Formula  Symmetry  System  Functional  Remark  Result
SnGe  P3m1  +2% (0001) biaxial strain  PET-OMAD-S (machine-learned potential)  -  E(ε) − E(0) 6.674 meV per atom; mean in-plane stress (negative in compression) 1.852 GPa
tetradymite-type Bi2SeTe2  R-3m  -  rev-vdW-DF2  -  cell volume per atom 32.8 Å^3/atom
Pb2SeTe  Pmc21  biaxially strained by +3% in the (100) plane, cell otherwise fixed  GGA-PBEsol  doubtful  E(ε) − E(0) 12.20 meV per atom
Hf2MoN3  P-3m1  -  GGA-PBE  -  crystal density 12.25 g/cm³; avg. NN distance rNN 2.220 angstrom; a 3.197 angstrom; lattice parameter c 7.579 angstrom; mean distance d_avg of the 6 nearest atoms from the Mo site 2.227 angstrom